Calculated properties

Formula	Symmetry	System	Method	Remark	Result
Al	Fm-3m	Al vacancy	PBEsol + dilute-defect thermodynamics with r2SCAN vibrations	the same calculation in r2SCAN missed its lab check on diffusion in compounds, but not in pure metals	lg c$_d$ at thermal equilibrium, 400 °C, c$_d$ per lattice site -5.2
Zr$_3$Al	No. 221	Al$_{i}$, interstitial void site, not a split interstitial, lowest-energy configuration found	r2SCAN + dilute-defect thermodynamics with r2SCAN vibrations	not checked against measurements	base-10 logarithm of the equilibrium number of defects per lattice site at 400 °C in the stoichiometric compound -25.0; log10 of the equilibrium defect concentration per lattice site at 400 °C with 0.2 at.% excess Al -22.8; log10 of the equilibrium defect concentration per lattice site at 400 °C with 0.2 at.% excess Zr -27.2
Cu$_3$Al	No. 59	Cu$_{Al}$, with lattice parameters ordered a < b	PBEsol + dilute-defect thermodynamics with r2SCAN vibrations	not checked against measurements	base-10 logarithm of the equilibrium number of defects per lattice site at 400 °C in the stoichiometric compound -3.2; log10 of the equilibrium defect concentration per lattice site at 400 °C with 0.2 at.% excess Al -3.7; log10 of the equilibrium defect concentration per lattice site at 400 °C with 0.2 at.% excess Cu -2.7
vanadium trialuminide	No. 139	v$_{Al}$, TiAl3 prototype (D022), site multiplicity 2, site point group 4/mmm	r2SCAN + dilute-defect thermodynamics with r2SCAN vibrations	this method missed its lab check on diffusion in compounds; uses lower magnetic states in which it wasn't relaxed	base-10 logarithm of the equilibrium number of defects per lattice site at 400 °C in the stoichiometric compound -14.2; log10 of the equilibrium defect concentration per lattice site at 400 °C with 0.2 at.% excess Al -16.6; log10 of the equilibrium defect concentration per lattice site at 400 °C with 0.2 at.% excess V -12.5
RuAl	Pm-3m	interstitial Al, Al-Al dumbbell on Al's site, oriented about ⟨110⟩	PBEsol + dilute-defect thermodynamics with r2SCAN vibrations	not checked against measurements; uses lower magnetic states in which it wasn't relaxed	base-10 logarithm of the equilibrium number of defects per lattice site at 400 °C in the stoichiometric compound -38.7; log10 of the equilibrium defect concentration per lattice site at 400 °C with 0.2 at.% excess Al -36.0; log10 of the equilibrium defect concentration per lattice site at 400 °C with 0.2 at.% excess Ru -41.3
nickel monosilicide	No. 62	Ni$_{Si}$	PBEsol + dilute-defect thermodynamics with r2SCAN vibrations	not checked against measurements	base-10 logarithm of the equilibrium number of defects per lattice site at 400 °C in the stoichiometric compound -13.2; log10 of the equilibrium defect concentration per lattice site at 400 °C with 0.2 at.% excess Ni -2.7; log10 of the equilibrium defect concentration per lattice site at 400 °C with 0.2 at.% excess Si -25.4
Mo$_3$Al	No. 223	Al$_{Mo}$	RPBE + dilute-defect thermodynamics with r2SCAN vibrations	not checked against measurements	base-10 logarithm of the equilibrium number of defects per lattice site at 400 °C in the stoichiometric compound -8.4; log10 of the equilibrium defect concentration per lattice site at 400 °C with 0.2 at.% excess Al -2.7; log10 of the equilibrium defect concentration per lattice site at 400 °C with 0.2 at.% excess Mo -14.2
niobium trialuminide	No. 139	Nb$_{i}$, Strukturbericht D0_22, non-split, open-site interstitial, lowest E$_f$ of those found	r2SCAN + dilute-defect thermodynamics with r2SCAN vibrations	not checked against measurements	base-10 logarithm of the equilibrium number of defects per lattice site at 400 °C in the stoichiometric compound -51.0; log10 of the equilibrium defect concentration per lattice site at 400 °C with 0.2 at.% excess Al -61.8; log10 of the equilibrium defect concentration per lattice site at 400 °C with 0.2 at.% excess Nb -42.9
titanium monosilicide	No. 62	Si$_{i}$, interstitial void site, not a split interstitial, lowest-energy configuration found	RPBE + dilute-defect thermodynamics with r2SCAN vibrations	not checked against measurements	base-10 logarithm of the equilibrium number of defects per lattice site at 400 °C in the stoichiometric compound -28.0; log10 of the equilibrium defect concentration per lattice site at 400 °C with 0.2 at.% excess Si -18.5; log10 of the equilibrium defect concentration per lattice site at 400 °C with 0.2 at.% excess Ti -37.7
Pd2Al3	P-3m1	Al vacancy, site of multiplicity 1 and symmetry -3m.	r2SCAN + dilute-defect thermodynamics with r2SCAN vibrations	this method missed its lab check on diffusion in compounds	base-10 logarithm of the equilibrium number of defects per lattice site at 400 °C in the stoichiometric compound -14.7; log10 of the equilibrium defect concentration per lattice site at 400 °C with 0.2 at.% excess Al -15.4; log10 of the equilibrium defect concentration per lattice site at 400 °C with 0.2 at.% excess Pd -13.8
Mo	Im-3m	Mo vacancy	PBEsol + dilute-defect thermodynamics with r2SCAN vibrations	the same calculation in r2SCAN missed its lab check on diffusion in compounds, but not in pure metals	lg c$_d$ at thermal equilibrium, 400 °C, c$_d$ per lattice site -22.2
hafnium disilicide	No. 63	V$_{Hf}$	r2SCAN + dilute-defect thermodynamics with r2SCAN vibrations	this method missed its lab check on diffusion in compounds	base-10 logarithm of the equilibrium number of defects per lattice site at 400 °C in the stoichiometric compound -5.5; log10 of the equilibrium defect concentration per lattice site at 400 °C with 0.2 at.% excess Hf -11.5; log10 of the equilibrium defect concentration per lattice site at 400 °C with 0.2 at.% excess Si -2.5